Simulation summary

With r2SCAN with semicore states, we obtain for an In atom (bonded to 6 O at 2.10 to 2.27 Å) in amorphous indium gallium oxide with an atomic In:Ga ratio of 1:1 (undefected host, quenched structure no. 1) (remark: such values missed their lab check, which had only other elements; a learned potential made the glass) a nuclear quadrupole interaction constant C_Q(¹¹⁵In) of 200 MHz.
Calculations on an In atom (bonded to 4 O; 3.59 Å from the defect) at an O vacancy holding one H (charge -1; as H on metal; the missing O was bonded to 2 In, 1 Ga and 1 Zn; nearest metals Zn at 1.8 Å, Ga at 1.9 Å, In at 2.0 Å, In at 2.6 Å and In at 3.8 Å) in low-density amorphous InGaZnO4 (5.24 g/cm³) with r²SCAN (remark: such values missed their lab check, which had only other elements; a learned potential made the glass; it may ionize in a larger cell; metals trap two of the electrons, and in HSE06 such forms are almost never as stable as charge +1) yield a nuclear quadrupole interaction constant C_Q(¹¹⁵In) of 278 MHz and an asymmetry parameter η of the electric field gradient tensor of 0.53.
Calculations on an In atom (bonded to 5 O; to 6 O without the defect; 2.47 Å from the defect) at an O vacancy holding two H (charge +2; as one H on metal and a hydroxyl; the missing O was bonded to 3 In; nearest metals In at 2.1 Å, In at 2.5 Å, Zn at 2.8 Å, In at 2.9 Å and Zn at 3.4 Å) in amorphous multicomponent oxide with In, Ga and Zn cations in a mole ratio of 4:2:3 with HSE06 on r2SCAN geometries (remark: such values missed their lab check, which had only other elements; a learned potential made the glass) yield a nuclear quadrupole interaction constant C_Q(¹¹⁵In) of 288 MHz.
Calculations on an In atom (bonded to 6 O at 2.11 to 2.32 Å) in amorphous multicomponent oxide with In, Ga and Zn cations in a mole ratio of 5:1:6 (undefected host, quenched structure no. 4) with r²SCAN (remark: such values missed their lab check, which had only other elements; a learned potential made the glass) yield a nuclear quadrupole interaction constant C_Q(¹¹⁵In) of -198 MHz and an asymmetry parameter η of the electric field gradient tensor of 0.85.
With r2SCAN with semicore states, we obtain for an In atom (bonded to 6 O at 2.08 to 2.27 Å) in amorphous indium zinc oxide with an atomic In:Zn ratio of 2:1 (undefected host, quenched structure no. 1) (remark: such values missed their lab check, which had only other elements; a learned potential made the glass) a nuclear quadrupole interaction constant C_Q(¹¹⁵In) of 129 MHz.
With HSE06 on r2SCAN geometries, we obtain for an In atom (bonded to 5 O; 3.03 Å from the defect) at interstitial H (charge -1; as H on metal; nearest metals Zn at 1.7 Å, In at 1.9 Å, In at 2.6 Å, Zn at 2.7 Å and In at 3.0 Å) in amorphous multicomponent oxide with In, Ga and Zn cations in a mole ratio of 2:1:1 (remark: such values missed their lab check, which had only other elements; a learned potential made the glass; usually not the lowest form at this charge) a nuclear quadrupole interaction constant C_Q(¹¹⁵In) of 220 MHz.
Calculations on an In atom (bonded to 6 O; to 5 O without the defect; 2.79 Å from the defect) at interstitial H (charge +1; as a hydroxyl; nearest metals In at 2.5 Å, Zn at 2.6 Å, In at 2.8 Å, In at 2.8 Å and Zn at 2.8 Å) in amorphous multicomponent oxide with In, Ga and Zn cations in a mole ratio of 3:1:1 with LAK on r2SCAN geometries (remark: such values missed their lab check, which had only other elements; a learned potential made the glass; includes a lasting rearrangement of the glass; the sign means little, as η is near 1) yield a nuclear quadrupole interaction constant C_Q(¹¹⁵In) of -106 MHz.
Calculations on an In atom (bonded to 6 O; 3.63 Å from the defect) at interstitial H (charge -1; as H on metal; nearest metals In at 1.9 Å, In at 2.2 Å, In at 2.5 Å, In at 2.6 Å and Zn at 3.2 Å) in amorphous multicomponent oxide with In, Ga and Zn cations in a mole ratio of 4:1:1 with r²SCAN (remark: such values missed their lab check, which had only other elements; a learned potential made the glass; usually not the lowest form at this charge; includes a lasting rearrangement of the glass) yield a nuclear quadrupole interaction constant C_Q(¹¹⁵In) of 195 MHz and an asymmetry parameter η of the electric field gradient tensor of 0.68.
With LAK on r2SCAN geometries, we obtain for an In atom (bonded to 6 O; 3.86 Å from the defect) at interstitial H (charge -1; as H on metal; nearest metals Zn at 1.7 Å, Zn at 1.7 Å, Zn at 2.6 Å, In at 3.0 Å and Zn at 3.1 Å) in amorphous indium zinc oxide with an atomic In:Zn ratio of 1:3 (remark: such values missed their lab check, which had only other elements; a learned potential made the glass; usually not the lowest form at this charge; includes a lasting rearrangement of the glass) a nuclear quadrupole interaction constant C_Q(¹¹⁵In) of 250 MHz.
With HSE06 on r2SCAN geometries, we obtain for an In atom (bonded to 6 O; 3.22 Å from the defect) at an O vacancy holding one H (charge -1; as H on metal; the missing O was bonded to 3 In and 1 Zn; nearest metals In at 1.7 Å, In at 2.1 Å, In at 2.5 Å, In at 2.7 Å and Zn at 3.7 Å) in amorphous multicomponent oxide with In, Ga and Zn cations in a mole ratio of 3:1:2 (remark: such values missed their lab check, which had only other elements; a learned potential made the glass; it may ionize in a larger cell; metals trap two of the electrons, and in HSE06 such forms are almost never as stable as charge +1) a nuclear quadrupole interaction constant C_Q(¹¹⁵In) of 182 MHz.
With HSE06 on r2SCAN geometries, we obtain for an In atom (bonded to 5 O at 2.06 to 2.43 Å) in amorphous indium zinc oxide with an atomic In:Zn ratio of 5:1 (undefected host, quenched structure no. 2) (remark: such values missed their lab check, which had only other elements; a learned potential made the glass; the sign means little, as η is near 1) a nuclear quadrupole interaction constant C_Q(¹¹⁵In) of -291 MHz.
With HSE06 on r2SCAN geometries, we obtain for an In atom (bonded to 6 O; 3.54 Å from the defect) at an O vacancy holding one H (charge -1; as H on metal; the missing O was bonded to 4 In; nearest metals In at 2.2 Å, In at 2.2 Å, In at 2.2 Å, In at 2.3 Å and In at 3.6 Å) in amorphous multicomponent oxide with In, Ga and Zn cations in a mole ratio of 10:1:1 (remark: such values missed their lab check, which had only other elements; a learned potential made the glass; it may ionize in a larger cell; metals trap two of the electrons, and in HSE06 such forms are almost never as stable as charge +1) a nuclear quadrupole interaction constant C_Q(¹¹⁵In) of -236 MHz.
Calculations on an In atom (bonded to 5 O; to 6 O without the defect; 2.70 Å from the defect) at interstitial H (charge -1; as a hydroxyl; nearest metals In at 2.5 Å, In at 2.6 Å, In at 2.6 Å, In at 2.7 Å and Zn at 3.4 Å) in amorphous In-Ga-Zn oxide (In:Ga:Zn = 5:1:3) with HSE06 on r2SCAN geometries (remark: such values missed their lab check, which had only other elements; a learned potential made the glass; it may ionize in a larger cell; metals trap two of the electrons, and in HSE06 such forms are almost never as stable as charge +1; includes a lasting rearrangement of the glass) yield a nuclear quadrupole interaction constant C_Q(¹¹⁵In) of 195 MHz.
Calculations on an In atom (neighbours O at 2.04, 2.09, 2.14, 2.22 and 2.27 Å; nearest metal Ga at 2.99 Å; 2.83 Å from the defect) at interstitial H (charge +1; as a hydroxyl; nearest metals In at 2.5 Å, In at 2.6 Å, Zn at 2.7 Å, In at 2.8 Å and Zn at 2.8 Å) in amorphous multicomponent oxide with In, Ga and Zn cations in a mole ratio of 1:1:2 with HSE06 on r2SCAN geometries (remark: such values missed their lab check, which had only other elements; a learned potential made the glass) yield a nuclear quadrupole interaction constant C_Q(¹¹⁵In) of 242 MHz and an asymmetry parameter η of the electric field gradient tensor of 0.40.
With r²SCAN, we obtain for an In atom (bonded to 4 O; to 5 O without the defect; 2.72 Å from the defect) at interstitial H (charge -1; as H on metal; nearest metals In at 1.9 Å, In at 1.9 Å, In at 2.7 Å, In at 2.7 Å and In at 3.4 Å) in In2O3 (amorphous) (remark: such values missed their lab check, which had only other elements; a learned potential made the glass; usually not the lowest form at this charge; includes a lasting rearrangement of the glass; the sign means little, as η is near 1) a nuclear quadrupole interaction constant C_Q(¹¹⁵In) of 278 MHz and an asymmetry parameter η of the electric field gradient tensor of 0.94.
With HSE06 on r2SCAN geometries, we obtain for an In atom (bonded to 6 O; 3.84 Å from the defect) at an O vacancy holding one H (charge +1; as H on metal; the missing O was bonded to 3 In and 1 Ga; nearest metals Ga at 1.9 Å, In at 2.2 Å, In at 2.4 Å, In at 2.5 Å and Ga at 3.4 Å) in amorphous multicomponent oxide with In, Ga and Zn cations in a mole ratio of 2:1:2 (remark: such values missed their lab check, which had only other elements; a learned potential made the glass) a nuclear quadrupole interaction constant C_Q(¹¹⁵In) of 209 MHz.